* orthorhombic LiInS₂, +2.25% [100]/[010] shear strain: MACE-MPA-0 (machine-learned potential) lowest zone-centre optic mode frequency (negative when imaginary) 55.30 cm-1
* Cr2AlB2 (Cmmm), -1% biaxial strain in the (100) plane: PBEsol electronic DOS in a window of about ±0.2 eV centered on the Fermi energy 0.457 states/eV per atom, E(ε) − E(0) 3.191 meV atom⁻¹, average in-plane stress (tensile positive) -5.549 GPa
* CaZn₃O₄ (No. 160), -3.6% strain along the [11-20] axis, no transverse cell relaxation: PBEsol mean distance to the closest neighbouring atom 1.980 angstrom, shortest center-to-vertex distance in the Ca coordination polyhedron 2.145 angstrom, longest Ca bond length in the first coordination shell 2.384 angstrom
* MgO (No. 225), under 6 GPa: r2SCAN average electron effective mass 0.38 m_0
* RhCo (P-3m1), +0.5% uniaxial strain along [11-20]: SevenNet-0 (machine-learned potential) volume 13 Å3/atom
* ordered Mg₀.₅Hg₀.₅O (No. 156): PET-OMat-S (machine-learned potential) B0 90 GPa
* HfTi₃Nb₂N₆ (No. 123): rev-vdW-DF2 (remark: doubtful: it includes the strain energy of another functional's geometry) heat of formation -1.6 eV per atom
* BiPO₄ (No. 63), (010) in-plane biaxial strain of +1.5%: PBEsol unit-cell edge length a 7.099 angstrom, cell parameter along the b axis 6.295 angstrom, c lattice constant 7.293 angstrom, density 6.193 g/cm^3, mean distance to the closest neighbouring atom 1.687 angstrom, shortest center-to-vertex distance in the Bi coordination polyhedron 2.377 angstrom [lab value: unstrained BiPO4 (P21/m): density = 6.323 g/cm³]
* ordered Cd₀.₅Zn₀.₅S (No. 166): LDA volume 17 Å3/atom
* TiPtS₂Se₂ (No. 156): optB88-vdW (remark: doubtful: it includes the strain energy of another functional's geometry) heat of formation -0.9 eV per atom
* SrAl₂HfO₆ (No. 44), (100) in-plane biaxial strain of +2%: PBE unit-cell edge length a 5.316 angstrom, cell parameter along the b axis 7.659 angstrom, c lattice constant 5.355 angstrom, density 6.337 g/cm^3, mean distance to the closest neighbouring atom 1.982 angstrom, shortest center-to-vertex distance in the Al coordination polyhedron 1.872 angstrom
* BaSnGe₃O₉ (No. 188), (10-10) in-plane biaxial strain of +2.4%: PBEsol E(ε) − E(0) 8.475 meV atom⁻¹, average in-plane stress (tensile positive) 3.852 GPa
* HgSbSeS₂, 2D form: HSE06@PBE electron affinity 4.5 eV
* SiC (No. 166): GFN1-xTB (tight binding) B0 197 GPa [lab value: SiC (β (cubic), F-43m): bulk modulus = 224 GPa]
* PbSiP₂ (No. 156): r²SCAN+D3(BJ) (remark: doubtful) harmonic average of the effective mass of holes over crystal directions 0.466 m_0
* Pd₂As (No. 36), (001) in-plane biaxial strain of -1.5%: PBE electronic DOS in a window of about ±0.4 eV centered on the Fermi energy 0.385 states/eV per atom, E(ε) − E(0) 2.997 meV atom⁻¹, average in-plane stress (tensile positive) -2.072 GPa